Calculated properties

monoclinic Tl2CeYS4 (P2/m); r2SCAN+rVV10; magnetic moment 0.12 μB/atom